According to HSE06, interstitial H near the interface of Al2O3 on Ge(001) (0.9 Å into the amorphous Al2O3 from interface 1, the upper (001) face of Ge against Al2O3, bonded to 1 O at charge +1, bonded to 1 O at charge -1) (remark: one site in one model; one charge is only metastable; includes a wider rearrangement of the stack; the H stays a proton, with its electrons on the stack's own atoms; this method missed its lab check) has an E$_t$ − E$_v$ (0/-1), Ge of -0.07 eV, a separation of the Ge conduction-band bottom from the 0/-1 charge-state transition level, E$_{CBM}$ − ε of 0.74 eV, a 0/-1 trap level above the valence band edge of amorphous Al$_2$O$_3$ of 2.21 eV and a (0/-1) charge transition level below the CBM of amorphous Al$_2$O$_3$ of 3.23 eV. According to r2SCAN, interstitial H near the interface of GeO2 on Ge(001) (5.0 Å into the amorphous GeO2 from interface 1, bonded to 1 O at charge +1, bonded to 1 O at charge -1) (remark: one site in one model; a metastable level in HSE06; includes a wider rearrangement of the stack; the H stays a proton, with its electrons on the stack's own atoms; not converged with the cell's size; the same calculation in HSE06 missed its lab check) has an E$_t$ − E$_v$ (0/-1), Ge of 0.21 eV.